Calculations on an O atom (bonded to 1 In and 2 Ga; 2.54 Å from the defect) at an O vacancy holding one H (charge -1; as H on metal; the missing O was bonded to 1 In and 2 Ga; nearest metals Ga at 1.5 Å, Ga at 1.7 Å, In at 2.7 Å, Zn at 3.1 Å and In at 3.5 Å) in amorphous indium gallium zinc oxide with an atomic ratio of In:Ga:Zn = 1:3:2 with r²SCAN (remark: not checked against measurements; a learned potential made the glass; metals trap two of the electrons, and in HSE06 such forms are almost never as stable as charge +1; without the cell's charged background, about 0.2 eV higher per unit of positive charge; with the core hole its sign may differ) yield an initial-state O 1s binding-energy shift (relative to its element's mean in the defect-free film) of -0.10 eV and an initial-state O 1s binding-energy shift (relative to the same atom without the defect) of 0.00 eV.

Calculations on an O atom (bonded to 1 In, 1 Ga and 1 Zn; 3.87 Å from the defect) at interstitial H (charge +1; as a hydroxyl; nearest metals Zn at 2.4 Å, Zn at 2.4 Å, In at 2.7 Å, In at 3.4 Å and Ga at 3.5 Å) in amorphous indium gallium zinc oxide with an atomic ratio of In:Ga:Zn = 2:2:1 with r²SCAN (remark: not checked against measurements; a learned potential made the glass; without the cell's charged background, about 0.2 eV higher per unit of positive charge; with the core hole its sign may differ) yield an initial-state O 1s binding-energy shift (relative to its element's mean in the defect-free film) of 0.74 eV and an initial-state O 1s binding-energy shift (relative to the same atom without the defect) of 0.12 eV.

Calculations on an O atom (of a hydroxyl; neighbours Zn at 2.12 Å (which has 4 O), In at 2.22 Å (6 O), In at 2.23 Å (5 O); H at 0.975 Å; 0.97 Å from the defect) at interstitial H (charge +1; as a hydroxyl; nearest metals In at 2.5 Å, Zn at 2.6 Å, In at 2.8 Å, In at 2.8 Å and Zn at 2.8 Å) in amorphous indium gallium zinc oxide with an atomic ratio of In:Ga:Zn = 3:1:1 with r²SCAN (remark: not checked against measurements; a learned potential made the glass; includes a lasting rearrangement of the glass; without the cell's charged background, about 0.2 eV higher per unit of positive charge; with the core hole its sign may differ) yield an initial-state O 1s binding-energy shift (relative to its element's mean in the defect-free film) of 0.96 eV and an initial-state O 1s binding-energy shift (relative to the same atom without the defect) of 1.50 eV.

With r²SCAN, we obtain for an O atom (bonded to 2 Ga and 1 Zn; 3.02 Å from the defect) at interstitial H (charge -1; as a hydroxyl; nearest metals Ga at 2.6 Å, Zn at 2.7 Å, Ga at 3.1 Å, Ga at 3.2 Å and Ga at 3.3 Å) in a-GaZnO (Ga:Zn = 5:1) (remark: not checked against measurements; a learned potential made the glass; metals trap two of the electrons, and in HSE06 such forms are almost never as stable as charge +1; includes a lasting rearrangement of the glass; without the cell's charged background, about 0.2 eV higher per unit of positive charge; with the core hole its sign may differ) an initial-state O 1s binding-energy shift (relative to its element's mean in the defect-free film) of -0.16 eV and an initial-state O 1s binding-energy shift (relative to the same atom without the defect) of -0.15 eV.